Computed values

gas-phase protolysis YCp3 + CH3OH → Y(CH3O)Cp2 + CpH
functional: ωB97X-D3(BJ)
length of the new yttrium–oxygen bond in the first reaction product: 2.03 Å
Mayer bond order of the new Y-O bond in the first product: 0.87
charge on Y in the first product from Hirshfeld population analysis: 0.65 e
length of the newly formed H–C bond in the second product: 1.11 Å
Mayer bond order of the new H-C bond in the second product: 0.92

protolytic elimination of HCl from YCl3 + HCOOH to form Y(HCOO)Cl2 in the gas phase
functional: ωB97X-D3(BJ)
length of the new yttrium–oxygen bond in the first reaction product: 2.26 Å
Mayer bond order of the new Y-O bond in the first product: 1.00
charge on Y in the first product from Hirshfeld population analysis: 0.85 e
length of the newly formed H–Cl bond in the second product: 1.28 Å
Mayer bond order of the new H-Cl bond in the second product: 0.99